Calculated properties

formula; space group; functional; remark; mixing enthalpy with respect to Amm2 Nb2VCN2 and Amm2 Nb2TaCN2 [meV per atom]
Nb4TaVC2N4; Cm, No. 8; revTPSS; doubtful: it includes the strain energy of another functional's geometry; 1.669